DFT results

With TASK, we obtain for interstitial H near the interface of nitrided SiO2 on 4H-SiC(11-20) (depth of 1.5 Å in amorphous SiO2 from interface 2, 1 N neighbor(s) in charge state +1, 1 Si neighbor(s) in charge state -1) (remark: one site in one model; the defect moves or rebonds away from this site; its depth differs with its charge; the same calculation in HSE06 missed its lab check) an effective correlation energy U (negative for negative-U behavior), charge state 0 of -1.86 eV.
With TASK, we obtain for an O vacancy near the interface of amorphous Al2O3 on amorphous In3GaZn2O8 (1.4 Å into the amorphous In3GaZn2O8 from interface 2, at a site bonded to 1 Ga + 2 In + 1 Zn) (remark: one site in one model; not converged with the cell's size; a lower structure may be missing; the same calculation in HSE06 missed its lab check) an effective correlation energy U (negative for negative-U behavior), charge state +1 of -0.59 eV.
With TASK, we obtain for V_N near the interfaces of Si3N4 on polar-terminated GaN (Si3N4/GaN interface #1 (Ga-polar, (0001)), 1.2 Å on the amorphous Si3N4 side, bonded to 1Ga+2Si) (remark: one site in one model; the same calculation in HSE06 missed its lab check) an effective correlation energy U (negative for negative-U behavior), charge state +2 of -0.64 eV, an effective correlation energy U (negative for negative-U behavior), charge state +1 of 2.40 eV and an effective correlation energy U (negative for negative-U behavior), charge state 0 of 0.09 eV.
With DD-PBE0, we obtain for interstitial O in amorphous In-Ga-Zn oxide (In:Ga:Zn = 2:1:2) (at a site where it rests at charge 0 as a peroxide ion, with O bonded to Zn at 1.99 Å, Zn at 2.05 Å, and O bonded to Ga at 2.10 Å, In at 2.24 Å, Zn at 2.25 Å) (remark: a learned potential made the glass; not checked against measurements, and a related check on crystals missed; a single hole may be bound too weakly; one site in one model) a correlation energy U including structural relaxation of -1.12 eV.